[r2SCAN meta-GGA] Ca3F7 (space group C2/m): per-axis rms displacement of Ca atoms from equilibrium at 298 K = 0.092 Å, per-axis rms displacement of F atoms from equilibrium at 298 K = 0.110 Å
[r2SCAN+rVV10 with HSE06 band edges] marcasite-type NiSb2(010)/orthorhombic BaAu2P4(001) (remark: this method failed a lab check: a barrier's change between two metals on one substrate): n-type barrier height = 0.51 eV, p-type barrier height = 0.24 eV
[r2SCAN meta-GGA] Sr2AuZn4Ge3 (space group P-4m2): electric field gradient V_zz at Au = -9.06 ×10²¹ V/m², Au-site field-gradient asymmetry parameter = 0.00
[r2SCAN meta-GGA] Zr2AuGe2 (space group P4/mbm): electric field gradient V_zz at Au = -8.29 ×10²¹ V/m², Au-site field-gradient asymmetry parameter = 0.00
[r2SCAN meta-GGA] MnRhIrPt (space group Pmmm): Rh-site field-gradient asymmetry parameter = 0.03
[r2SCAN with HSE06 band edges] CuMgVO4 (space group Cmcm), Cu_Mg, in the growth that favours it most: energy of formation for net charge +1 with the electron chemical potential at the VBM = 0.23 eV, energy of formation for net charge 0 with the electron chemical potential at the VBM = 0.12 eV
[HSE06 hybrid DFT] ordered W0.5Mo0.5S2 (space group Amm2), F_S, site 4d at 0 0.12 0.33: (0/−) level relative to the valence band maximum = 1.33 eV, (0/−) level's depth below the conduction band minimum = 0.20 eV
[r2SCAN+U] FrMn2F6 (space group Imma): cell volume per atom = 16.7 A^3/atom
[r2SCAN with HSE06 band edges] rubidium lanthanum tungstate (RbLaW2O8) (space group C2/m), Rb_La, in the growth that favours it most: formation energy with the Fermi level at midgap = 1.41 eV
[r2SCAN+rVV10 shifted to the HSE06 gap] C2H3AgN3O4Re (space group P-1): direct-transition absorption onset at α = 10 × 10⁴ cm⁻¹ = 5.43 eV
[r2SCAN+rVV10 with HSE06 band edges] Fm-3m PbS(100) on Fm-3m CrN(100): conduction-band offset (PbS minus CrN) = -1.32 eV
[r2SCAN+rVV10] Dy6CoTe2 (space group P-62m): E_hull = 10 meV atom⁻¹
[r2SCAN with spin–orbit coupling] NiIr2 (space group P-3m1): m_L(Ir) with spins along the c direction = 0.010 μB, orbital magnetic moment of nickel with spins along the a axis = 0.020 μB, orbital magnetic moment of iridium with spins along the a axis = 0.016 μB
[r2SCAN with spin–orbit coupling] WMo3Te2Se6 (space group P3m1), holes (remark: The undoped crystal's own electrons and holes change the coefficient by 10 μV/K or more up to 10¹⁸ per cm³ at 600 K and up to 10²⁰ at 900 K, and the second set's often at heavier doping and lower temperature too. Those values, of which some even have their sign reversed, hang on the gap, and on giving electrons and holes the same relaxation time. r2SCAN usually makes a gap too narrow. HSE06 gives these bands a gap of 0.83 eV): maximum S²σ/τ at 300 K = 8.5 ×10¹⁰ W/(m K² s), maximum S²σ/τ at 600 K = 13 ×10¹⁰ W/(m K² s), maximum S²σ/τ at 900 K = 17 ×10¹⁰ W/(m K² s)
[r2SCAN meta-GGA] YAu2Zn9 (space group I4_1/amd): electric field gradient V_zz at Au = 11.6 ×10²¹ V/m², Au-site field-gradient asymmetry parameter = 0.45, Au quadrupolar coupling constant C_Q (absolute value) = 153 MHz, maximum gold nuclear quadrupole resonance (NQR) frequency = 79.2 MHz
[r2SCAN meta-GGA] W2Pd3Pt (space group Pmm2): electric field gradient V_zz at Pt = -3.86 ×10²¹ V/m², Pt-site field-gradient asymmetry parameter = 0.81